Calculated properties

DFT (r2SCAN) run on Ba₂In₃Al₄Sn (P-4m2, #115) finished: nearest neighbours (In–Al) = 2.74 Å, nearest neighbours (Al–Sn) = 2.85 Å, nearest neighbours (Ba–In) = 3.69 Å
DFT (r2SCAN) run on Rh₇Sn₃ (C2/m, #12) finished: nearest neighbours (Rh–Sn) = 2.63 Å, nearest neighbours (Rh–Rh) = 2.75 Å
r²SCAN+rVV10 run on Sr3ScAs3 (Pnma) finished: nearest neighbours (Sc–As) = 2.65 Å, nearest neighbours (Sr–As) = 3.08 Å
DFT (r2SCAN) run on Ni2Ir (P-3m1) finished: nearest neighbours (Ni–Ni) = 2.47 Å, nearest neighbours (Ni–Ir) = 2.59 Å